Q: What does HSE06 give for AlIn3N2PAs (space group P1, #1)?
A: The longest In–neighbour distance in the first coordination sphere is 2.212 Å.

Task: estimate the r2SCAN+SOC result for VNbWC3 (space group I4mm, #107) (under uniaxial strain of +1.5% in the [100] direction, other dimensions fixed).
Answer: density of states N(E) averaged over approximately EF ± 0.2 eV 0.467 states/eV per atom, strain energy 4.142 meV/atom and uniaxial stress (tension positive) 8.520 GPa

Q: What does PBEsol give for MoTa3 (space group Immm, #71) (pressurized to 8 GPa)?
A: The atomic volume is 16.4 Å3/atom.

Task: estimate the r2SCAN result for B2Al4AsSb5 (space group P3m1).
Answer: wavenumber of the lowest-lying optical phonon at the Brillouin zone centre (negative if imaginary) 35.72 1/cm